Calculated properties

- C₂H₈NNaO₆P₂ (space group P1̄, no. 2): r2SCAN+rVV10 theoretical lowest direct bandgap 6.11 eV
- IrS₆Sb₃ (space group P2₁/m, no. 11): r2SCAN+rVV10 C46 -2.1 GPa
- CuInS₄Sc₂ (space group Cmcm, no. 63): DFT (r2SCAN) average QTAIM atomic volume of Cu 12.1 Å^3, average QTAIM atomic volume of Sc 10.5 Å^3, average QTAIM atomic volume of In 24.1 Å^3, average QTAIM atomic volume of S 26.0 Å^3
- Ag₂Te₄ThTl₂ (space group C2/m, no. 12): r2SCAN+rVV10 average QTAIM atomic volume of Tl 31.5 Å^3, average QTAIM atomic volume of Ag 21.2 Å^3, average QTAIM atomic volume of Th 23.6 Å^3, average QTAIM atomic volume of Te 38.6 Å^3
- CuIn₅S₈ (space group P4̄2m, no. 111): DFT (r2SCAN) minimum copper–sulfur bond distance d_min 2.31 Å, minimum indium–sulfur bond distance d_min 2.44 Å
- Fe₃RhZr₂ (space group P6₃/mmc, no. 194): DFT (r2SCAN) hyperbolic bandwidth 0.00 eV, mean ε2 over 800–2500 nm (interband only, no Drude term) 56
- AlGa₂Sc₈ (space group Immm, no. 71): DFT (r2SCAN) Vzz(Ga) 4.56 ×10²¹ V/m², (Vxx − Vyy)/Vzz at the Ga site 0.99, magnitude of CQ(Ga) 18.8 MHz, highest Ga NQR frequency 10.9 MHz, Vzz(Al) -0.70 ×10²¹ V/m², (Vxx − Vyy)/Vzz at the Al site 0.02
- Br₅CsTl₄ (space group Immm, no. 71): r2SCAN+rVV10 minimum thallium–bromine bond distance d_min 3.26 Å, minimum cesium–bromine bond distance d_min 3.37 Å
- AgCl₆Cu₂Rb₂ (space group C2/m, no. 12): r2SCAN+U+rVV10 magnetic moment per atom 0.00 μB/atom
- Na3U2TiN6 (space group C2/m): DFT (r2SCAN) C46 -15.2 GPa
- AgAu4 (space group Immm): DFT (r2SCAN) volume 17.4 Å^3/atom
- filled skutterudite LaRu4As12 (space group Im-3): DFT (r2SCAN) (Vxx − Vyy)/Vzz at the As site 0.43, magnitude of CQ(As) 108 MHz, highest As NQR frequency 55.4 MHz
- Cl₈CuMn₂Tl (space group P3̄, no. 147): r2SCAN+U+rVV10 density of states effective mass for electrons 2.9 m₀, NC (300 K) 1.3e+20 cm⁻³, splitting between the lowest CB and the next like-spin CB 0.05 eV, energy of the opposite-spin conduction band minimum above the CBM 3.85 eV, mh 3.0 m₀, hole density-of-states effective mass 2.6 m₀
- Ba3TeO6 (space group P21/c): DFT (r2SCAN) average QTAIM atomic volume of Ba 23.9 Å^3, average QTAIM atomic volume of Te 8.6 Å^3, average QTAIM atomic volume of O 15.1 Å^3
- BiZr2O2 (space group I4/mmm): DFT (r2SCAN) L* (CIELAB colour) 68, CIELAB red-green coordinate a* -4, b* coordinate in CIELAB colour space -2, chroma in the CIE L*a*b* colour space 5
- Fe₃Si (space group Pm3̄n, no. 223): DFT (r2SCAN) unscreened Drude plasma energy 4.86 eV, lowest-energy plasmon 20.26 eV, solar absorptance αs (opaque) 39 %, fraction of daylight transmitted by a 10-nm-thick film 15 %, mean ε2 over 800–2500 nm (interband only, no Drude term) 29
- Hf2In3 (space group Fdd2): DFT (r2SCAN) theoretical band gap with SOC 0.00 eV
- LiCaUF8 (space group I-4): r2SCAN+U shifted to the HSE06 gap ordinary refractive index at 589 nm 1.56, refractive index nc at 589 nm 1.61
- CSi₂Y₄ (space group C2/m, no. 12): DFT (r2SCAN) compression modulus 80 GPa
- Al₃C₃Cr₂W₄ (space group C2/c, no. 15): DFT (r2SCAN) N(EF) including spin-orbit coupling 0.41 per eV per atom, spin-orbit-corrected cohesive energy E_coh 5.96 eV/atom
- BiMg₄Sn₃Sr₂ (space group P4̄m2, no. 115): DFT (r2SCAN) R(450 nm) 59 %, R(550 nm) 52 %, R(633 nm) 44 %, R(650 nm) 44 %
- Cs3Mg2PuBr9 (space group P-3m1): r2SCAN+U volume 34.5 Å^3/atom
- Ba₃Bi₃Pt (space group C2/m, no. 12): r2SCAN+rVV10 n(Ba 5p) per atom summed over filled states 6.0, occupied Ba 5p band center relative to the Fermi level -13.80 eV, n(Pt 5d) per atom summed over filled states 9.2, occupied Pt 5d band center relative to the Fermi level -2.82 eV, n(Bi 6s) per atom summed over filled states 1.8, occupied Bi 6s band center relative to the Fermi level -10.46 eV
- Cs2Y2PaSe6 (space group C2/m): r2SCAN+rVV10 on-site magnetic moment m_Pa 0.97 μB
- Au₄La₂MgSi₃ (space group P4̄m2, no. 115): DFT (r2SCAN) ε2 at 3 eV excluding the intraband (Drude) term 12, ε2 at 5 eV excluding the intraband (Drude) term 7.9
- CeIn₂ (space group Imma, no. 74): DFT (r2SCAN) closest In–In contact distance 2.90 Å, minimum cerium–indium bond distance d_min 3.44 Å
- AlCuTi (space group Imma, no. 74): DFT (r2SCAN) magnetic moment per atom 0.44 μB/atom
- CuHfNi₂ (space group I4/mmm, no. 139): DFT (r2SCAN) magnitude of CQ(Ni) 0.184 MHz, highest Ni NQR frequency 0.092 MHz, Vzz(Cu) -4.77 ×10²¹ V/m², (Vxx − Vyy)/Vzz at the Cu site 0.00, magnitude of CQ(Cu) 25.4 MHz, highest Cu NQR frequency 12.7 MHz
- B₂Fe₄Zr (space group P4₂/mnm, no. 136): DFT (r2SCAN) magnetic polarization J 1.29 T, electron spin polarisation at εF 11 %
- Cu₅Zn₇ (space group C2/m, no. 12): DFT (r2SCAN) wavelength of the dip in reflectivity 540 nm, reflectivity at the dip wavelength 58 %
- AlBiIn₂Se₆ (space group C2/c, no. 15): r2SCAN+rVV10 enthalpy of formation -0.63 eV/atom
- B₂GeNiO₆ (space group R3̄, no. 148): r2SCAN+U m* of holes parallel to the (001) plane 1.6 m₀, effective hole mass along the crystallographic c axis 6.3 m₀